First-principles data

When PbLaO (P4/nmm, No. 129) is calculated with rev-vdW-DF2 (remark: doubtful), the electronic density of states near the Fermi level (within about 0.4 eV) is 0.281 states/eV per atom.
We ran r2SCAN on the Zn_{Co} defect in NiCoLa (P-6m2, No. 187) (1/8 substitution) and found that its electronic density of states near the Fermi level (within about 0.4 eV) is 0.843 states/eV per atom, its electron spin polarization in an energy window around EF is -37.68 %, its cell spin magnetic moment is 11.12 Bohr magnetons and its maximum local spin moment is 1.797 Bohr magnetons.
When the Ta_{Mo} defect in Ni7Mo (Fm-3m, No. 225) (1/4 substitution) is calculated with r2SCAN, the electronic density of states near the Fermi level (within about 0.4 eV) is 1.069 states/eV per atom, the electron spin polarization in an energy window around EF is -35.31 %, the cell spin magnetic moment is 7.889 Bohr magnetons and the maximum local spin moment is 0.951 Bohr magnetons.
When FeRuMgP2 (I-4m2, No. 119) is calculated with PBEsol, the electronic density of states near the Fermi level (within about 0.4 eV) is 0.536 states/eV per atom.
We ran LDA on Mg2FeO4 (Fddd) and found that its electronic density of states near the Fermi level (within about 0.4 eV) is 0.397 states/eV per atom, its electron spin polarization in an energy window around EF is 99.97 % and its maximum local spin moment is 3.346 Bohr magnetons.
When Ni5Co (P2/m, No. 10) is calculated with PBEsol, the electronic density of states near the Fermi level (within about 0.4 eV) is 1.368 states/eV per atom, the electron spin polarization in an energy window around EF is -68.67 % and the maximum local spin moment is 1.705 Bohr magnetons.
When the Cu_{Co} defect (site 2 of 3) in Co3FeY2Si4 (P-4m2, No. 115) (1/12 substitution) is calculated with HSE06, the electronic density of states near the Fermi level (within about 0.4 eV) is 0.289 states/eV per atom.
When a neutral Cu interstitial in TaWSe3Te (Imm2) (24-atom cell) is calculated with SOGGA11, the electronic density of states near the Fermi level (within about 0.4 eV) is 0.267 states/eV per atom.
We ran optB86b-vdW on Ag3Au12Mn (P4/mmm, No. 123) (remark: doubtful) and found that its electronic density of states near the Fermi level (within about 0.4 eV) is 0.354 states/eV per atom.
When ordered Ga1.5Al0.5NP (R3m, No. 160) is calculated with PBEsol, the electronic density of states near the Fermi level (within about 0.4 eV) is 0.083 states/eV per atom, the VRH shear modulus G is 53.95 GPa, the Hill-averaged Young's modulus is 139.2 GPa, the C11 is 178.4 GPa, the C12 is 72.77 GPa and the C13 is 62.49 GPa.
We ran rVV10 on the Na_{Ta} defect (site 2 of 2) in 4Hb-TaSe2 (Na doping level: 25%) and found that its electronic density of states near the Fermi level (within about 0.4 eV) is 0.618 states/eV per atom.
When the neutral Pd_{Sn} defect in SnPd2Ca (Pmmn, No. 59) (simulation box of 32 atoms) is calculated with r2SCAN+SOC, the electronic density of states near the Fermi level (within about 0.4 eV) is 0.402 states/eV per atom.